Simulation summary

one manganese atom on free-standing monolayer 1H-MoTe2 with oxygen in place of one tellurium of the upper face by HSE06+rVV10 on r2SCAN+rVV10 geometries (remark: the same calculation in r2SCAN+rVV10 missed its lab check) -> −ΔE_ads at the most stable site, relative to the free atom 1.54 eV, ΔETS for atom permeation, referenced to the gas-phase atom -0.06 eV, energy of the lowest-energy site referenced to the adatom on the pristine sheet -0.83 eV, energy of the penetration transition state referenced to the adatom on the pristine sheet 0.65 eV
single-atom Mg on a free-standing graphene monolayer with a 4-atom vacancy (central C + 3 first neighbours) by HSE06+rVV10 on r2SCAN+rVV10 geometries (remark: the same calculation in r2SCAN+rVV10 missed its lab check) -> −ΔE_ads at the most stable site, relative to the free atom 1.40 eV, ΔETS for atom permeation, referenced to the gas-phase atom -1.39 eV, energy of the lowest-energy site referenced to the adatom on the pristine sheet -1.23 eV, energy of the penetration transition state referenced to the adatom on the pristine sheet -1.21 eV
one K atom adsorbed on free-standing monolayer h-BN perforated by a six-atom (one-ring) hole by rev-vdW-DF2 on r2SCAN+rVV10 geometries (remark: the same calculation in r2SCAN+rVV10 missed its lab check) -> −ΔE_ads at the most stable site, relative to the free atom 3.00 eV, energy of the lowest-energy site referenced to the adatom on the pristine sheet -2.78 eV
isolated Au atom on defective free-standing ML 1H-MoSe2 (one V_Se, upper Se sublayer) by RPBE on r2SCAN+rVV10 geometries (remark: the same calculation in r2SCAN+rVV10 missed its lab check) -> −ΔE_ads at the most stable site, relative to the free atom 2.05 eV, ΔETS for atom permeation, referenced to the gas-phase atom 2.96 eV, energy of the lowest-energy site referenced to the adatom on the pristine sheet -1.73 eV, energy of the penetration transition state referenced to the adatom on the pristine sheet 3.29 eV